With ωB97M-V with measured sublimation enthalpies and rev-vdW-DF2's formation energy of the solid, we obtain for the reaction 2 Ni(acac)2(g) + 7/2 [AlCl3]2(g) + 13/2 H2(g) → Ni2Al3(s) + 4 Al(acac)Cl2(g) + 13 HCl(g) (acac: acetylacetonate) (remark: this method missed its lab check) an enthalpy of reaction at 298 K of 4.32 eV. With LAK on r²SCAN geometries, we obtain for an O atom (bonded to 1 In and 3 Zn at 1.96 to 2.23 Å) in amorphous InZnO_x (In/Zn = 1/3) (pristine structure from quench run 7) (remark: such values missed their lab check; a learned potential made the glass) a NQCC C_Q for ¹⁷O of -2.07 MHz. Calculations on an F atom (bonded to 2 Al of the surface) of reacted NF3 (split into N (on Al) and 3 × F (on Al)) on bare Al(111) slab (surface coverage 0.91 nm⁻²) with r²SCAN ΔSCF on r²SCAN+rVV10 geometries (remark: its lab check passed, but had no case like this; other products may be lower) yield a F 1s core-level binding energy (CLBE, Fermi-level reference, aligned to one measured peak) of 686.03 eV. With hybrid DFT (HSE06), we obtain for La incorporated on the Hf sublattice next to N incorporated on the O sublattice in HfZrO₄ [Pc] (polar orthorhombic phase, Hf and Zr in alternate (001) planes, charge +1, spin 1/2, on the O site with 2 Hf and 2 Zr at a mean 2.19 Å, about C1 symmetry, nucleus: O with 2 Zr at 2.15 to 2.36 Å and 2 Hf at 2.18 to 2.33 Å, 2.57 Å from the atom with the most spin) (remark: this charge is never the stable one) an integrated p spin density inside the atomic PAW sphere of 0.031 electrons. Calculations on RuF₅* → RuF₄* + F* on Ru-precovered, Al-terminated RuAl(100) (22.3 Ru/nm²) (in-plane cell area 1.07 nm²) with harmonic transition-state theory on optB88-vdW//rev-vdW-DF2 (remark: the same calculation in rev-vdW-DF2 missed its lab check on clean surfaces' barriers; the layer has a lower arrangement that the search missed; counts from the reactant's rearranged layer; the layer is metastable; may be too fast, as any rise to the separated fragments isn't counted; further bonds break past the saddle) yield a common logarithm of the reaction probability per molecule striking the surface from the gas at 300 °C of 0.0. With rev-vdW-DF2, we obtain for bulk diffusion of H in Ir (remark: the same calculation in r2SCAN missed its lab check) an activation enthalpy of diffusion, including any defect formation enthalpy of 0.31 eV. Calculations on decohesion at a (0001) layer of chromium atoms substituting for ruthenium in Ru [P6₃/mmc] (3.95 Cr atoms/nm² (1 per 4 primitive in-plane cells), charge-neutral supercell, cleavage plane between atomic layers 2.13 Å apart, Cr in the crystal prior to cleavage) with DFT (r2SCAN) (remark: r2SCAN probably overstates the clean faces' magnetism; estimated from the stress that remains) yield an expansion perpendicular to the sheet of -0.02 Å. With LAK on r²SCAN geometries, we obtain for a Zn atom (bonded to 4 O; 3.39 Å from the defect) at interstitial H (charge -1; as H on metal; nearest metals In at 1.8 Å, Ga at 2.0 Å, Zn at 2.0 Å, Ga at 2.8 Å and Ga at 3.1 Å) in amorphous In-Ga-Zn oxide (In:Ga:Zn = 3:2:1) (remark: such values missed their lab check; a learned potential made the glass; usually not the lowest form at this charge) a ⁶⁷Zn C_Q of 33.6 MHz. Calculations on an O atom (bonded to 4 Zn; 2.66 Å from the defect) at an O vacancy (charge +2; the missing O was bonded to 4 Zn; nearest metals Zn at 1.9 Å, Zn at 2.0 Å, Zn at 2.1 Å, Zn at 2.9 Å and Zn at 3.3 Å) in amorphous InZnO_x (In/Zn = 1/5) with HSE06 on r²SCAN geometries (remark: such values missed their lab check; a learned potential made the glass) yield a NQCC C_Q for ¹⁷O of -1.88 MHz. With LAK on r²SCAN geometries, we obtain for a Ga atom (bonded to 5 O; 3.63 Å from the defect) at an O vacancy (charge +2; the missing O was bonded to 3 Ga; nearest metals Ga at 2.1 Å, Ga at 2.2 Å, Ga at 3.0 Å, Ga at 3.1 Å and Ga at 3.3 Å) in amorphous form of Ga₂O₃ (remark: such values missed their lab check; a learned potential made the glass; the sign means little, as η is near 1) a ⁷¹Ga C_Q of 17.3 MHz. Calculations on Ga_As near the Al₂O₃/In₀.₅Ga₀.₅As(001) heterointerface on the cation-terminated face (In₀.₅Ga₀.₅As side of interface 2 between the lower cation-terminated In₀.₅Ga₀.₅As(001) surface and Al₂O₃, depth 0.7 Å, site bonded to 2 Ga and 2 In) with HISS (remark: one site in one model; a metastable level in HSE06; includes a wider rearrangement of the stack; the defect moves or rebonds away from this site; not converged with the cell's size; the same calculation in HSE06 missed its lab check) yield a thermodynamic charge-state transition energy (+2/+1) from the valence band top of In₀.₅Ga₀.₅As of 0.84 eV and a thermodynamic charge-state transition energy (+1/0) from the valence band top of In₀.₅Ga₀.₅As of 0.56 eV. Calculations on Bi on Ge's site next to a vacancy of Ge in diamond-cubic Ge [Fd-3m] (at the measured lattice, charge 0, spin 1/2, about Cs symmetry, nucleus: Ge with 4 Ge at 2.45 to 2.48 Å, 2.48 Å from the atom with the most spin, mean of 2 alike) with r²SCAN on HSE06 geometries (remark: probably depends on the cell's size; sensitive to the k-mesh; rough, as it's sensitive to the k-mesh; the isotropic part lacks core polarization) yield an isotropic ⁷³Ge hyperfine constant of -7.45 MHz and an anisotropic ⁷³Ge hyperfine coupling constant b (A∥ = a + 2b) of -2.55 MHz. Calculations on an O atom (bonded to 4 In; 3.72 Å from the defect) at two interstitial H from a split H2 (charge 0; as one H on metal and a hydroxyl; the metals nearest to either H are Zn at 1.6 Å, Zn at 1.7 Å, In at 2.6 Å, Zn at 2.6 Å and In at 2.6 Å) in amorphous InZnO_x (In/Zn = 2/1) with DFT (r2SCAN) (remark: such values missed their lab check; a learned potential made the glass) yield a NQCC C_Q for ¹⁷O of -1.44 MHz and an EFG tensor asymmetry of 0.28. Calculations on Al incorporated on the Si sublattice next to H at an interstitial site in 4H-SiC (at the k site of Si, total magnetic moment 1 μ_B for q = -1 and 0 μ_B for q = -2) with HISS (remark: one charge is never the lowest (negative U); the pair isn't bound at some charges; this method missed its lab check) yield a (-1/-2) CTL above the VBM of 1.91 eV and a (-1/-2) CTL below the CBM of 1.77 eV. Calculations on the second transition state in the aqueous cleavage of the Si-O bond of Si(OSiH3)(OH)2-OSiH3 (a cluster model of SiO2) by water (1 further explicit water, in pure water, associative path; at this point: Si-O breaks) with B3LYP-D4/C-PCM yield a length of the Si–O bond to the leaving group of 2.216 Å and an imaginary-mode frequency ν_i (magnitude) of 105 cm-1. With BEEF-vdW on rev-vdW-DF2 geometries, we obtain for an ordered monolayer of the carboxylic acid C13H26O2 (R-COOH → RCOO* + ½ H2, R = dodecyl) on clean Ta-terminated θ-TaN(0001) (molecular coverage 4.48 nm⁻², 1 per periodic cell) (remark: this kind of calculation missed its lab check; such changes were mostly too negative; a carboxylate has bent over, and binds through its carbon too) a work function shift ΔΦ on coating of -2.26 eV. Calculations on substitutional S next to substitutional Te in Si-I (charge +1, spin 1/2, about Cs symmetry, nucleus: Si with 4 Si at 2.35 to 2.37 Å, 5.87 Å from the atom with the most spin, mean of 2 alike) with DD-PBE0 on HSE06 geometries (remark: probably depends on the cell's size; sensitive to the k-mesh) yield a ∫(ρ↑ − ρ↓) dV over the atom's Voronoi cell of 0.008 electrons. With harmonic transition-state theory on RPBE//rev-vdW-DF2, we obtain for SiBrN(CH₃)₂* dissociation to N(CH₃)₂* and SiBr* on the silicon-terminated (021) surface of C49-phase TiSi₂ (a < c < b setting) a log10 of the forward rate constant in s⁻¹ at 200 °C of 11.2, a log10 of the forward rate constant in s⁻¹ at 300 °C of 11.6, a log10 of the forward rate constant in s⁻¹ at 400 °C of 11.8 and a log10 of the reverse rate coefficient in s⁻¹ per surface site at 300 °C, for unit coverages of the reacting species of 8.6. Calculations on RuSi deposition on (110)-oriented, Ru/Si-terminated CsCl-type RuSi by thermal ALD with RuH₂(PF₃)₄ dosed before SiH₄ (doses: 10 Pa for 2 s then 100 Pa for 10 s, with 5 s purges) with a mean-field microkinetic model on optB88-vdW//rev-vdW-DF2 (worse than guessing on published processes) (remark: this model missed its lab check; growth from the precursor alone may be false; unlimited, CVD-like growth from an endless supply of gas, off the film's composition, with solid SiP favoured; the precursor alone deposits more if its residues can form a compound; not yet steady) yield a net growth per cycle (GPC) of Ru at 300 °C of 0.57 atoms/nm², a net growth per cycle (GPC) of Si at 300 °C of 0.85 atoms/nm², a net growth per cycle (GPC) of Ru at 400 °C of 0.38 atoms/nm² and a net growth per cycle (GPC) of Si at 400 °C of 0.57 atoms/nm². With TASK on r²SCAN+rVV10 geometries, we obtain for P-3m1 HfS₂ doped with 6.2×10^20 cm^-3 Br on S sites (2.08% substitution) (layered bulk crystal, periodic neutral dopants, pristine r2SCAN+rVV10 cell, no SOC) (remark: not checked against measurements) a VBM energy of the doped crystal relative to the pristine VBM, after alignment at the host cores of -0.054 eV, an unfolded weight at the valence band edge E_v of 98 %, a Br character of the VBM of 0.9 %, a dopant-induced CB edge shift (host-core reference) of -0.037 eV, a retained spectral weight at the conduction band minimum (CBM) of 90 % and a fraction of the conduction band edge state on bromine of 0.2 %. With HISS, we obtain for a Si dangling bond (backed by three Si, a centre of the Pb family) near the interface of SiO2 on Si(001) (0.9 Å into the Si from interface 1, total charge 0, reaction: Si-H + H2O → Si-OH + H2) (remark: one path at one site in one model; not checked against measurements) a backward barrier of 2.14 eV. With r²SCAN+rVV10 + transition-state theory with a kT/h prefactor, we obtain for a Ga dangling bond (backed by three N) near the interface of SiO2 on the polar faces of Al0.25Ga0.75N (0.6 Å into the Al0.25Ga0.75N from interface 1, the metal face, (0001), of Al0.25Ga0.75N against SiO2, total charge 0, reaction: among the atoms of Ga-H + H2O, a step that breaks Ga-H, Ga-O and O-H and forms Al-O, Ga-O and H-H) (remark: one path at one site in one model; a more direct path may be much lower; may include a change elsewhere in the stack; not checked against measurements) a log10(k_forward [s⁻¹]), ZPE included, at 125 °C of -0.5, a log10(k_forward [s⁻¹]), ZPE included, at 400 °C of 5.2, a log10(k_reverse [s⁻¹]) at 125 °C, incl. ZPE of 10.1 and a log10(k_reverse [s⁻¹]) at 400 °C, incl. ZPE of 11.5. Calculations on the aqueous conversion of [Cu(C5H10NO2S)(H2O)3]⁺ (octahedral, doublet, ligand bound by 1 amine N, 1 carboxyl O and 1 thioether S) to [Cu(C5H10NO2S)(H2O)4]⁺ (octahedral, doublet, ligand bound by 1 amine N and 1 carboxyl O) (balanced by liquid water; ligand, in any protonation state: L-methioninate) with r²SCAN-D4/SMD//B3LYP-D4 with no outer waters (remark: not checked against measurements) yield a standard-state Gibbs free energy change (25 °C) of 17.7 kJ mol⁻¹. Calculations on a metal with a share of the trapped electrons at an O vacancy (charge 0) in amorphous Ga-Zn oxide (Ga:Zn = 2:1) with HSE06 ΔSCF on r²SCAN geometries (remark: not checked against measurements; a learned potential made the glass; some sites include a lasting rearrangement of the glass) yield an average Ga 2p binding energy shift for 52 sites occupied by Ga, with respect to the Ga average in the defect-free film of -0.46 eV, a minimum Ga 2p core-level shift (CLS) across 52 Ga sites, referenced to the mean Ga binding energy in the defect-free film of -1.46 eV, an E_b(Ga 2p, highest of 52 Ga sites) − E_b(Ga 2p, defect-free film mean) of 0.08 eV, a 1σ scatter in ΔE_B(Ga 2p) over 52 sites where the atom is Ga of 0.31 eV, a ΔE_B(Ga 2p) relative to the Ga average in the defect-free film (mean of the 46 sites coordinated to 3 O) of -0.44 eV and a ΔE_B(Ga 2p) relative to the Ga average in the defect-free film (mean of the 6 sites coordinated to 4 O) of -0.65 eV.